DFT results

- tetragonal Hf₂TaWSi₂ (P4̄m2): PET-OMat-S (machine-learned potential) (remark: doubtful: the cell and its end members may not have kept one structure) ΔH_mix relative to HfTaSi (P4/nmm) and HfWSi (P4/nmm) -22.06 meV/atom
- tetragonal Hf₄TaW₃Si₄ (I4̄2m): r²SCAN (remark: doubtful: the cell and its end members may not have kept one structure) ΔH_mix relative to HfTaSi (P4/nmm) and HfWSi (P4/nmm) -16.59 meV/atom